DFT results

LAK on r2SCAN geometries gives an O atom (bonded to 1 In and 3 Ga; 3.86 Å from the defect) at interstitial H (charge -1; as a hydroxyl; nearest metals Ga at 2.5 Å, Zn at 2.7 Å, In at 2.8 Å, In at 3.1 Å and In at 3.1 Å) in InGaZnO4 (amorphous, low density, 4.75 g/cm³) (remark: such values missed their lab check; a learned potential made the glass; metals trap two of the electrons, and in HSE06 such forms are almost never as stable as charge +1; includes a lasting rearrangement of the glass) a ¹⁷O quadrupolar coupling constant C_Q of 2.98 MHz.